Computed values

compound, system, theory, remark, result
clean copper (111) surface, "reaction Ru(tmm)(CO)3 → Ru(tmm)(CO)2* + CO* (Ru(tmm)(CO)3 = tricarbonyl(trimethylenemethane)ruthenium) at a full inhibitor layer of isopropanol (bound by iPrOH → C3H7O* + ½ H2; 3.4 per nm²), lateral cell area 1.48 nm², under 10 Pa of gas", transition-state theory on r²SCAN+rVV10, "not checked against measurements; from a constrained structure, not a true saddle; the inhibitors move aside, over an unknown barrier; the top may be a constrained point on the way into the layer; with estimated vibrations", "Arrhenius activation energy of the reaction from the adsorbed state (250 °C) 1.10 eV; log10 of the prefactor of the reaction from the adsorbed state in s⁻¹ (250 °C) 12.1; log10 of the rate constant of the reaction from the adsorbed state in s⁻¹ (250 °C) 1.5; log10 of the reverse rate constant in s⁻¹ (250 °C) 7.9; log10 of the forward rate per site in s⁻¹, ignoring the reverse reaction (250 °C) -8.2"
TiC(100) (clean surface), "bis(cyclopentadienyl)ruthenium adsorbed, lateral cell area 1.21 nm², under 10 Pa of gas", transition-state theory on r²SCAN+rVV10, not checked against measurements, "log10 of the equilibrium fractional coverage by the intact molecule, ignoring reactions (250 °C) -6.2"
"β-Si3N4(0001) with 6.0 OH and 6.0 NH per nm², carrying the product of Mo(cht)(CO)3 → Mo(cht)(CO)2* + CO", "reaction Mo(cht)(CO)2* + H2 → Mo(cht)(CO)(H2)* + CO, 1.50 nm² cell", ωB97M-V//r²SCAN+rVV10, not checked against measurements; a lower path may exist; the precursor's own reaction is doubtful; the slab has a lower form, activation barrier (from the adsorbed state) 1.43 eV; transition-state energy (relative to the separated reactants) 1.34 eV
TiN(100) (clean surface), "reaction [C7H6O]* + Ru(tmm)(CO)3 → [C7H6O]Ru(tmm)(CO)2* + CO (Ru(tmm)(CO)3 = tricarbonyl(trimethylenemethane)ruthenium) at a full inhibitor layer of benzaldehyde (bound by benzaldehyde → benzaldehyde*; 2.2 per nm²), less one molecule per cell,, lateral cell area 1.78 nm², under 10 Pa of gas", transition-state theory on optB88-vdW//r²SCAN+rVV10, not checked against measurements; the separated products may be too high; with estimated vibrations, Arrhenius activation energy of desorption of the gaseous product (250 °C) 0.37 eV; log10 of the rate constant of desorption of the gaseous product in s⁻¹ (250 °C) 12.2
amorphous Al₂O₃ with 7.2 OH per 100 Å² of surface, "reaction [C8H17O3P]H* + MoCl5 → [C8H17O3P]MoCl4* + HCl at a full inhibitor layer of octylphosphonic acid (bound by OctPO3H2 → OctPO3H2*; 4.5 per nm²), less one molecule per cell,, slab cell with a surface area of 1.11 nm²", HSE06-D3(BJ)//r²SCAN+rVV10, "not checked against measurements; from a constrained structure, not a true saddle; one patch of a glass that a learned potential made; the products lie above the transition state; the reference layer relaxed to a lower form; the slab has a lower form", transition-state energy (relative to the separated reactants) -0.62 eV
clean ruthenium (0001) surface, "reaction [C6H4FN]H* + Ru(EtCp)2 → [C6H4FN]Ru(EtCp)* + EtCpH (Ru(EtCp)2 = bis(ethylcyclopentadienyl)ruthenium) at a full inhibitor layer of FC6H4NH2 (bound by FC6H4NH2 → C6H5NF* + ½ H2; 2.5 per nm²), less one molecule per cell,, slab cell with a surface area of 1.57 nm²", r²SCAN+rVV10, -, Bader charge of the reacting N atom at the transition state -1.21 e; Bader charge of the reacting H atom at the transition state 0.25 e; Bader charge of the reacting Ru atom at the transition state 0.82 e; Bader charge of the reacting C atom at the transition state -0.13 e
"hydroxylated hexagonal La2O3(0001), with 10.0 OH per nm²", "reaction MoO2Cl2 → MoO2Cl* + Cl* at a full inhibitor layer of aniline (bound by aniline + OH* → C6H6N* + H2O; 3.3 per nm²), less one molecule per cell,, 1.20 nm² cell", r²SCAN+rVV10, "not checked against measurements; from a constrained structure, not a true saddle; the slab has a lower form; the surface has many forms, and lower ones may exist", "transition-state energy (relative to the separated reactants) -1.34 eV; activation barrier (from the adsorbed state) 0.31 eV; shift of the transition-state energy by the inhibitor (inhibited less uninhibited surface, each at its best site) 1.71 eV"
clean tungsten (110) surface, "reaction Hf(NMe2)4 → Hf(NMe2)3* + NMe2* (Hf(NMe2)4 = tetrakis(dimethylamido)hafnium) at a full inhibitor layer of benzoic acid (bound by PhCOOH → C7H5O2* + ½ H2; 2.0 per nm²), slab cell with a surface area of 1.48 nm²", optB88-vdW//r²SCAN+rVV10, "not checked against measurements; the inhibitors move aside, over an unknown barrier", "transition-state energy (relative to the separated reactants) 1.22 eV; activation barrier (from the adsorbed state) 2.28 eV; shift of the transition-state energy by the inhibitor (inhibited less uninhibited surface, each at its best site) 4.18 eV; reaction energy (from the separated reactants to the adsorbed products) -0.61 eV"
a-WO₃ with 4.1 OH/nm² (W native oxide model), "reaction O-H* + Hf(NMe2)4 → O-Hf(NMe2)3* + HNMe2 (Hf(NMe2)4 = tetrakis(dimethylamido)hafnium) at a full inhibitor layer of butylphosphonic acid (bound by BuPO3H2 + OH* → PC4H10O3* + H2O; 1.4 per nm²), slab cell with a surface area of 1.46 nm²", r²SCAN+rVV10, "an unconfirmed saddle; may be too low, as electrons probably enter the slab's coarsely sampled conduction band; one patch of a glass that a learned potential made", Bader charge of the reacting O atom at the transition state -1.28 e; Bader charge of the reacting H atom at the transition state 0.59 e; Bader charge of the reacting Hf atom at the transition state 2.57 e; Bader charge of the reacting N atom at the transition state -1.25 e
"aminated monoclinic HfO2(001), with 3.8 bridging NH2 and 3.8 bridging OH per nm²", "reaction O-H* + MoCl5 → O-MoCl4* + HCl, 1.06 nm² cell, gas at 10 Pa", transition-state theory on r²SCAN+rVV10, this method missed its lab check on sticking probabilities; the adsorbed molecule has a nearly broken bond; the slab has a lower form; with estimated vibrations, "log10 of the net rate per site in s⁻¹, ignoring competing reactions (150 °C) 4.2; log10 of the net rate per site in s⁻¹, ignoring competing reactions (250 °C) 4.1; log10 of the net rate per site in s⁻¹, ignoring competing reactions (350 °C) 4.1; log10 of the net rate per site in s⁻¹, ignoring competing reactions (450 °C) 4.1"
"dried amorphous SiO2, with strained, exposed Si and 1.4 free OH per nm²", "reaction [C2H6N]* + Ru(EtCp)2 → EtCp* + [C2H6N]Ru(EtCp) (Ru(EtCp)2 = bis(ethylcyclopentadienyl)ruthenium) at a full inhibitor layer of (dimethylamino)trimethylsilane (bound by SiMe3(NMe2) → SiC3H9* + C2H6N*; 0.7 per nm²), 1.45 nm² cell", optB88-vdW//r²SCAN+rVV10, not checked against measurements; one patch of a glass that a learned potential made; the slab has a lower form, reaction energy (from the separated reactants to the adsorbed products) 1.60 eV; reaction energy (from the separated reactants to the separated products) 2.80 eV
Si(100)-(2×1) surface with one NH₂ and one H per dimer and all NH₂ groups aligned on one side of the row, "reaction N-H* + Hf(MeCp)2Me(OMe) → N-Hf(MeCp)2(OMe)* + CH4 (Hf(MeCp)2Me(OMe) = methoxo(methyl)bis(methylcyclopentadienyl)hafnium), slab cell with a surface area of 1.18 nm²", r²SCAN+rVV10, -, length of the new Hf-N bond in the product 2.11 Å
clean molybdenum (110) surface, "reaction MoF6 → MoF5* + F* at a full inhibitor layer of butanethiol (bound by BuSH → C4H9S* + ½ H2; 5.9 per nm²), slab cell with a surface area of 1.54 nm²", optB88-vdW//r²SCAN+rVV10, "not checked against measurements; the inhibitors move aside, over an unknown barrier", reaction energy (from the separated reactants to the adsorbed products) -0.84 eV
(0001) facet of wurtzite-type ZnO bearing 5.6 bridging hydroxyl (OH) groups per square nanometer, "HfCl4 adsorbed on a full inhibitor layer of butanethiol (bound by BuSH + OH* → C4H9S* + H2O; 5.5 per nm²), lateral cell area 1.44 nm², under 10 Pa of gas", transition-state theory on r²SCAN+rVV10, not checked against measurements; the polar slab has an unscreened field; with estimated vibrations, "log10 of the equilibrium fractional coverage by the intact molecule, ignoring reactions (250 °C) -10.2"
amorphous InGaZnO₄ with 6.9 OH per 100 Å² of surface, "reaction O-H* + RuCp2 → O-Ru(C5H5)* + CpH (RuCp2 = bis(cyclopentadienyl)ruthenium), lateral cell area 1.16 nm², under 10 Pa of gas", transition-state theory on r²SCAN+rVV10, this method missed its lab check on sticking probabilities; one patch of a glass that a learned potential made; the slab has a lower form; with estimated vibrations, log10 of the prefactor of the reaction from the adsorbed state in s⁻¹ (250 °C) 11.8; log10 of the rate constant of the reaction from the adsorbed state in s⁻¹ (250 °C) -6.1
clean iridium (111) surface, "reaction Ru(EtCp)2 → C14H17Ru* + H* (by C-H scission; Ru(EtCp)2 = bis(ethylcyclopentadienyl)ruthenium) at a full inhibitor layer of (dimethylamino)trimethylsilane (bound by SiMe3(NMe2) → SiC5H14N* + ½ H2; 1.9 per nm²), lateral cell area 1.59 nm², under 10 Pa of gas", transition-state theory on optB88-vdW//r²SCAN+rVV10, not checked against measurements; assumes that the H is carried off; with estimated vibrations, "log10 of the net rate per site in s⁻¹, ignoring competing reactions (150 °C) -8.4; log10 of the net rate per site in s⁻¹, ignoring competing reactions (250 °C) -7.3; log10 of the net rate per site in s⁻¹, ignoring competing reactions (350 °C) -6.5"
"hydroxylated monoclinic ZrO2(-111), with 4.5 bridging OH per nm², carrying the product of Ru(dmbd)(CO)3 → Ru(dmbd)(CO)2* + CO", "reaction Ru(dmbd)(CO)2* + H2 → Ru(dmbd)(CO)2(H2) (which leaves the surface), 1.33 nm² cell", rev-vdW-DF2//r²SCAN+rVV10, not checked against measurements, activation barrier (from the adsorbed state) 0.71 eV; transition-state energy (relative to the separated reactants) 0.54 eV; reaction energy (from the separated reactants to the adsorbed products) 0.07 eV; reaction energy (from the separated reactants to the separated products) 0.60 eV; desorption energy of the gaseous product 0.53 eV
NiAl(110) (clean surface), "reaction MoO2Cl2 → MoOCl2* + O* at a full inhibitor layer of aniline (bound by aniline → C6H6N* + ½ H2; 4.3 per nm²), lateral cell area 0.92 nm², under 10 Pa of gas", transition-state theory on optB88-vdW//r²SCAN+rVV10, "not checked against measurements; from a constrained structure, not a true saddle; the inhibitors move aside, over an unknown barrier; the top may be a constrained point on the way into the layer; with estimated vibrations", Arrhenius activation energy of the reaction from the adsorbed state (400 °C) 1.39 eV; log10 of the rate constant of the reaction from the adsorbed state in s⁻¹ (400 °C) 1.8; log10 of the reverse rate constant in s⁻¹ (400 °C) -2.5; log10 of the reaction probability per collision (400 °C) -12.2
amorphous TiO₂ with 4.1 OH per 100 Å² of surface, "reaction O-H* + TiCl4 → O-TiCl3* + HCl at a full inhibitor layer of acetylacetone (enol) (bound by Hacac + OH* → C5H7O2* + H2O; 2.0 per nm²), less one molecule per cell,, lateral cell area 1.46 nm², under 10 Pa of gas", transition-state theory on r²SCAN+rVV10, not checked against measurements; one patch of a glass that a learned potential made; with estimated vibrations, log10 of the rate constant of desorption of the gaseous product in s⁻¹ (250 °C) 12.5; log10 of the reaction probability per collision (250 °C) -0.7
"native oxide of Co metal (wurtzite CoO(0001) model, 5.7 bridging OH groups per nm²)", "reaction C4H9O3P* + H* + H2O → BuPO3H2 + OH* at a full inhibitor layer of butylphosphonic acid (bound by BuPO3H2 → PC4H10O3* + H*; 2.8 per nm²), lateral cell area 1.40 nm², under 10 Pa of gas", transition-state theory on r²SCAN+rVV10, this method missed its lab check on layers' densities and losses; a higher saddle may lie on the way; an unconfirmed saddle; includes a rearrangement of the surface; with estimated vibrations, Arrhenius activation energy of the reaction from the adsorbed state (250 °C) 1.22 eV; log10 of the prefactor of the reaction from the adsorbed state in s⁻¹ (250 °C) 15.4; log10 of the rate constant of the reaction from the adsorbed state in s⁻¹ (250 °C) 3.6
bare Pt(111), "bis(acetylacetonato)dioxomolybdenum adsorbed, 1.67 nm² cell", rev-vdW-DF2//r²SCAN+rVV10, this method missed its lab check on desorption; its electronic state is in doubt, molecular adsorption energy (negative if bound) -1.75 eV
clean cobalt (0001) surface, "reaction C2H5O* + H2 → EtOH + H* at a full inhibitor layer of ethanol (bound by EtOH → C2H5O* + ½ H2; 5.4 per nm²), slab cell with a surface area of 1.47 nm²", r²SCAN+rVV10, this method missed its lab check on layers' densities and losses, transition-state energy (relative to the separated reactants) 0.52 eV; reaction energy (from the separated reactants to the adsorbed products) -0.41 eV; reaction energy (from the separated reactants to the separated products) 0.18 eV; desorption energy of the gaseous product 0.59 eV
rutile SnO₂(110) bearing 4.7 on-top (terminal) OH and 4.7 bridging OH per square nanometre, "Mo(CO)6 adsorbed, lateral cell area 1.29 nm², under 10 Pa of gas", transition-state theory on ωB97M-V//r²SCAN+rVV10, not checked against measurements; sensitive to the slab's thickness, "log10 of the equilibrium fractional coverage by the intact molecule, ignoring reactions (250 °C) -9.1"
(0001) face of 4H-SiC with a single OH on every outermost silicon, "reaction O-H* + Hf(OtBu)4 → O-Hf(OtBu)3* + tBuOH (Hf(OtBu)4 = tetrakis(tert-butoxo)hafnium), slab cell with a surface area of 1.80 nm²", HSE06-D3(BJ)//r²SCAN+rVV10, not checked against measurements; on the hexagonally stacked one of this polytype's two terraces; the gaseous product is hardly bound there, reaction energy (from the separated reactants to the adsorbed products) -1.29 eV